Calculated properties

| formula | space group | case | expt. | theory | remark | result |
|---|---|---|---|---|---|---|
| Bi2 O4 Sr1 | C2/m, monoclinic | - | - | Meep, on r2SCAN+rVV10 with the gap of HSE06 | - | efficiency η of a metalens zone (λ = 633 nm) 39.7 % |
| Ca3Zn8Al3 | Immm | - | - | r²SCAN | - | magnetization M 0.00 μB/atom |
| Ba2 O10 Rb1 Ta3 | P4/mmm, tetragonal | - | - | r2SCANh | - | optical permittivity ε_opt 3.81; lowest optical phonon frequency ω_opt(Γ) 35 cm^-1; maximum zone-center phonon frequency with LO-TO splitting 967 cm^-1 |
| Mg2MnFe3 | P63/mmc | (10-10) surface | - | r²SCAN | - | E_surf 1.54 J m-2 |
| Nb5 Ti1 (310) | C2/m, monoclinic | - | - | r²SCAN | - | work function 4.56 eV |
| Cu3 Rb1 Se2 | C2, monoclinic | - | - | HSE | - | magnetization M 0.00 μB/atom |
| Cd2ZnSe3 | Cmc21 | - | - | r2SCAN+rVV10 | - | density 5.56 g/cm3; decomposition energy ΔEd (compound minus competing phases) 3 meV per atom; cohesion energy 2.82 eV per atom |
| Ge2 Ta1 Ti2 | P4/mbm, tetragonal | - | - | Ziman's formula (on r2SCAN's electron-phonon coupling, with PBEsol's spin-orbit correction) | - | d ln ρe-ph/dT at T = 300 K (r2SCAN, SOC-corrected where applicable) 0.383 % per K |
| Mn1 Mo1 Zr1 | Imma, orthorhombic | - | - | r2SCAN, for the best-conducting or the mean polarisation | above a zero of ε1 at 0.74 eV that is too damped to count | lowest plasmon energy for the most conductive or the average polarisation 10.19 eV |
| Ca2 Dy1 O6 Ta1 | P2_1/c, monoclinic | - | - | r2SCANh | 4f levels left out | theoretical minimum vertical gap between the valence and conduction bands 5.52 eV |
| SrTi2O5 | Cmcm | (113) surface | - | r²SCAN | - | E_surf 0.79 J m-2 |
| Mg3 Mn1 Rh4 | Im-3m, cubic | - | - | r²SCAN | - | largest site-resolved magnetic moment 3.79 μB; saturation magnetisation μ_0M_s 0.00 T; unsigned degree of spin polarisation at EF 0.00 %; energy advantage of parallel spin alignment over the best alternative arrangement -63 meV per magnetic atom |
| wurtzite mercury(II) telluride | P6_3mc, hexagonal | - | HgTe (F-43m): cohesive energy = 71.7 kcal/mol; HgTe (phase not stated): density = 8.1 g/cm³ (4 K) | r2SCAN+rVV10 | - | density 7.84 g/cm3; decomposition energy ΔEd (compound minus competing phases) 8 meV per atom; cohesion energy 1.78 eV per atom; N(EF) 0.00 per eV per atom |
| B32 sodium thallide | - | - | - | r2SCAN, with independent particles | - | extinction coefficient k of the film at 365 nm 3.01; thin-film refractive index (n) at λ = 365 nm 0.93 |
| La2 O5 Sr2 | Cmcm, orthorhombic | - | - | PBE0 | - | mean atomic volume 17.4 Å^3/atom |
| LuPtSn | P-62m | - | - | r²SCAN | - | enthalpy of formation -1.13 eV per atom |
| La3HfSb5 | P63/mcm | - | - | r²SCAN | - | mean atomic volume 28.8 Å^3/atom |
| Cl8 Tl6 Zn1 | Fm-3m, cubic | - | - | Boltzmann equation in the hybrid HSE06 | - | HSE06-BTE average phonon linewidth normalized by frequency at 300 K 56.24 % |
| Ag1 La5 Se8 | I-4, tetragonal | - | - | HSE | - | theoretical bandgap 2.15 eV |
| Ba1 Ca1 Mg1 P2 | Cmc2_1, orthorhombic | - | - | r2SCAN+rVV10 | - | phonon thermal conductivity κph in the direction where it is highest, from the Boltzmann equation with r2SCAN at 300 K 3.40 W/mK |
| Bi10 Te3 | R-3m, rhombohedral | - | - | r2SCAN+D4 | - | density 8.85 g/cm3; decomposition energy ΔEd (compound minus competing phases) 9 meV per atom; N(EF) 0.06 per eV per atom |
| Bi3 S6 Sb1 | P2_1/m, monoclinic | - | - | HSE06, with r2SCAN's spin-orbit correction | - | theoretical energy gap of the photodiode's absorbing layer 1.22 eV |
| Zr6ReBi2 | P-62m | - | - | r²SCAN | the magnetic order is undecided | magnetization M 0.06 μB/atom |
| O5 Sr1 Zr2 | Cmcm, orthorhombic | - | - | r²SCAN | - | mean atomic volume 14.5 Å^3/atom |